Computed values

Crystal, Symmetry, Method, Remark, Result
tetragonal CaLa2Rh4As3, P-4m2, DFT (r2SCAN), "metallic, and in good metals electrons carry most of the heat", B/G 2.79; longitudinal sound velocity 4.43 km s⁻¹; transverse sound velocity 2.18 km s⁻¹; average sound speed v_avg 2.45 km s⁻¹; ΘD 270 K; minimum lattice thermal conductivity κ_min 0.67 W/(m·K)
Sr2BiCrO6, C2/m, r2SCAN+U, -, shortest Cr–O bond length 2.00 Å; shortest Bi–O bond length 2.09 Å; shortest Sr–O bond length 2.49 Å
tetragonal MnCuZn2, P4/mmm, DFT (r2SCAN), -, density of states at the Fermi energy 0.33 per eV per atom
LaPdAgZn, R3m, DFT (r2SCAN), -, Zn quadrupolar coupling constant CQ (absolute value) 22.3 MHz; max. NQR freq. (Zn) 6.70 MHz
tetragonal Bi3Ni18AsS16, I4/mmm, DFT (r2SCAN), -, shortest Ni–S bond length 2.22 Å; shortest Ni–As bond length 2.46 Å; shortest Bi–Ni bond length 2.69 Å
LaYMg2Ni8, R3m, DFT (r2SCAN), -, d ln μ/d ln V of the magnetic moment μ 3.85; bulk modulus under hydrostatic loading 124 GPa
rhombohedral Pd2Zn3, R-3m, DFT (r2SCAN), -, ΔEf -0.47 eV atom⁻¹
tetragonal La2RuPd, P4/mmm, DFT (r2SCAN), -, lanthanum electric field gradient (Vzz) -4.17 ×10²¹ V/m²; lanthanum electric field gradient (EFG) asymmetry parameter 0.00; La quadrupolar coupling constant CQ (absolute value) 20.8 MHz; max. NQR freq. (La) 4.45 MHz; ruthenium electric field gradient (Vzz) 4.01 ×10²¹ V/m²; ruthenium electric field gradient (EFG) asymmetry parameter 0.00